First-principles data

gaseous W(CO)4(N2), name: tetracarbonyl(dinitrogen)tungsten by ωB97X-D3(BJ) -> stockholder (Hirshfeld) charge on W 0.17 e, lowest net charge of one carbonyl ligand from Hirshfeld population analysis -0.12 e, most positive Hirshfeld charge on a single CO ligand -0.03 e, Hirshfeld charge on the dinitrogen ligand 0.08 e
gaseous WH2F2⁻, quartet, anion of: difluorodihydridotungsten by ωB97X-D3(BJ) (remark: a ground state's spin is unsure) -> stockholder (Hirshfeld) charge on W 0.10 e, partial charge per H atom (Hirshfeld) -0.20 e, partial charge per F atom (Hirshfeld) -0.35 e, Hirshfeld spin density on W 2.70, Hirshfeld spin population on each H atom 0.06, Hirshfeld spin population on each F atom 0.09
gaseous W(OMe)2⁺, quartet, cation of: dimethoxotungsten by ωB97X-D3(BJ) -> stockholder (Hirshfeld) charge on W 0.86 e, partial charge on each coordinated methoxy group in the Hirshfeld scheme 0.07 e, Hirshfeld spin density on W 3.01, ρ_spin(Hirshfeld) per OMe ligand -0.01
gaseous WF6(SMe2)⁺, doublet, in loosely held pieces, cation of: (dimethyl sulfide)hexafluorotungsten by ωB97X-D3(BJ) -> stockholder (Hirshfeld) charge on W 1.01 e, min. signed Hirshfeld charge on one F atom -0.19 e, maximum Hirshfeld atomic charge q_max(F) -0.12 e, Hirshfeld spin density on W 0.01, Hirshfeld spin population on each F atom 0.00
gaseous WCl, name: tungsten monochloride by ωB97X-D3(BJ) -> stockholder (Hirshfeld) charge on W 0.23 e, stockholder (Hirshfeld) charge on Cl -0.23 e, Hirshfeld spin density on W 4.83, Hirshfeld spin density on Cl 0.17
gaseous WO2(OH)⁻, singlet, anion of: hydroxodioxotungsten by ωB97X-D3(BJ) -> stockholder (Hirshfeld) charge on W 0.21 e, partial charge (Hirshfeld) per terminal O on the central W -0.49 e, net Hirshfeld charge of the hydroxide ligand -0.24 e
gaseous W(NtBu)2(NMe2)⁺, singlet, cation of: bis(tert-butylimido)(dimethylamido)tungsten by ωB97X-D3(BJ) -> stockholder (Hirshfeld) charge on W 0.87 e, Hirshfeld charge on each tert-butylimido ligand -0.01 e, Hirshfeld charge of the dimethylamido group 0.15 e
gaseous WO2(OiPr)2, name: diisopropoxodioxotungsten by ωB97X-D3(BJ) -> stockholder (Hirshfeld) charge on W 0.86 e, partial charge (Hirshfeld) per terminal O on the central W -0.37 e, Hirshfeld charge on each isopropoxo ligand -0.06 e